Simulation summary

* Sc4Zn3Si in R-3m: r2SCAN shear modulus of elasticity 49.3 GPa, tensile modulus 124 GPa, ν 0.26, D_calc 4.63 g/cc, bulk modulus B 86.1 GPa, elastic anisotropy (universal index) 1.8